Simulation summary

Au(111) on GeO2(0001) (quartz structure)
functional: r2SCAN+rVV10
remark: this method failed a lab check: a work of adhesion's change between two substrates
interface separation energy: 0.420 J m⁻²
metal–substrate work of adhesion Wa (not exceeding 2σ_metal): 0.424 J m⁻²
Young contact angle θY: 131 deg

film of CaSe(100) (Fm-3m) on La4O4Se3(010) (Amm2), lattice match 2
functional: r2SCAN+rVV10
work of separation per unit area: 0.782 J m⁻²
shortest film–substrate distance: 2.35 Å
interface dipole Δ: 1.17 eV

film of TiAl3(112) (I4/mmm) on Ni3Si(110) (Pm-3m), lattice match 2
functional: r2SCAN+rVV10
work of separation per unit area: 4.65 J m⁻²
shortest film–substrate distance: 2.32 Å
contact potential Vc: -0.150 eV

film of Li2O(111) (Fm-3m) on MgNb2O6(100) (Pbcn)
functional: r2SCAN+rVV10
work of separation per unit area: 1.77 J m⁻²
shortest film–substrate distance: 1.82 Å
interface dipole Δ: 0.0196 eV

film of Nb3Ge(111) (Pm-3n) on Cu2CdSiS4(010) (Pmn21)
functional: r2SCAN+rVV10
remark: this method failed a lab check: work of separation
work of separation per unit area: 2.17 J m⁻²

film of Al(100) (Fm-3m) on BaMgF4(010) (Cmc21)
functional: r2SCAN+rVV10
remark: this method failed a lab check: work of separation
work of separation per unit area: 0.329 J m⁻²

Fm-3m Al(110) on P21/c GeS2(001)
functional: r2SCAN+rVV10
remark: this method failed a lab check: work of separation
work of separation per unit area: 0.469 J m⁻²

Cu3Au(111) on Mo2C(110) (ζ-Fe2N structure)
functional: r2SCAN+rVV10
interface separation energy: 3.27 J m⁻²
metal–substrate work of adhesion Wa (not exceeding 2σ_metal): 3.26 J m⁻²
Young contact angle θY: 0 deg
interfacial distance: 1.77 Å

film of TiSi2(001) (Fddd) on Ru(10-11) (P63/mmc), lattice match 4
functional: r2SCAN+rVV10
work of separation per unit area: 5.51 J m⁻²
shortest film–substrate distance: 2.34 Å
contact potential Vc: -1.11 eV

film of YPt3(110) (Pm-3m) on CaSnO3(001) (Pnma), lattice match 2
functional: r2SCAN+rVV10
remark: this method failed a lab check: work of separation
work of separation per unit area: 2.55 J m⁻²

film of LaB6(111) (Pm-3m) on Ti6O(0001) (P-31c)
functional: r2SCAN+rVV10
work of separation per unit area: 4.00 J m⁻²
shortest film–substrate distance: 2.39 Å
contact potential Vc: -0.776 eV

film of Co2FeGa(110) (Fm-3m) on WC(10-11) (P-6m2), lattice match 3
functional: r2SCAN+rVV10
work of separation per unit area: 4.09 J m⁻²
shortest film–substrate distance: 2.13 Å
contact potential Vc: 0.507 eV

film of ZrO2(101) (P42/nmc) on K3Sb(10-10) (P63/mmc)
functional: r2SCAN+rVV10
work of separation per unit area: 0.562 J m⁻²
shortest film–substrate distance: 2.62 Å
interface dipole Δ: 1.86 eV

F-43m SiC(110) on P-3m1 Ge2Sb2Te5(0001), fit 2
functional: r2SCAN+rVV10
work of separation per unit area: 0.571 J m⁻²
shortest film–substrate distance: 2.17 Å
interface dipole Δ: 0.583 eV

film of CaHCl(001) (P4/nmm) on InP(100) (F-43m)
functional: r2SCAN+rVV10
work of separation per unit area: 0.207 J m⁻²
shortest film–substrate distance: 3.01 Å
interface dipole Δ: -0.398 eV

film of Pt3Ge(101) (I4/mcm) on Mg(0001) (P63/mmc)
functional: r2SCAN+rVV10
work of separation per unit area: 3.23 J m⁻²
shortest film–substrate distance: 2.64 Å
contact potential Vc: 1.57 eV

film of NbIr(110) (P4/mmm) on CdSe(100) (F-43m)
functional: r2SCAN+rVV10
remark: this method failed a lab check: work of separation
work of separation per unit area: 2.50 J m⁻²

film of BaTiO3(010) (Amm2) on TiS3(10-1) (P21/m), lattice match 2
functional: r2SCAN+rVV10
work of separation per unit area: 0.610 J m⁻²
shortest film–substrate distance: 2.08 Å
interface dipole Δ: -0.496 eV

film of HfB2(0001) (P6/mmm) on CaSO4(001) (Cmcm)
functional: r2SCAN+rVV10
remark: this method failed a lab check: work of separation
work of separation per unit area: 0.750 J m⁻²

film of Ta3I7(110) (Cmce) on HfS2(0001) (P-3m1)
functional: r2SCAN+rVV10
work of separation per unit area: 0.102 J m⁻²
shortest film–substrate distance: 3.37 Å
interface dipole Δ: -0.237 eV

film of BeS(110) (F-43m) on CdSe(11-20) (P63mc)
functional: r2SCAN+rVV10
work of separation per unit area: 0.240 J m⁻²
shortest film–substrate distance: 2.29 Å
interface dipole Δ: 0.363 eV

film of Cs2PtC2(10-10) (P-3m1) on InF3(0001) (R-3c), lattice match 2
functional: r2SCAN+rVV10
work of separation per unit area: 0.642 J m⁻²
shortest film–substrate distance: 2.55 Å
interface dipole Δ: -2.97 eV

two-layer YSe3 slab
functional: r2SCAN+rVV10
remark: this method failed a lab check: work of separation
separation energy per unit area: 0.368 J m⁻²

interface between CuAu(101) and C-terminated WC(0001)
functional: r2SCAN+rVV10
interface separation energy: 3.39 J m⁻²
metal–substrate work of adhesion Wa (not exceeding 2σ_metal): 2.81 J m⁻²
Young contact angle θY: 0 deg
interfacial distance: 1.58 Å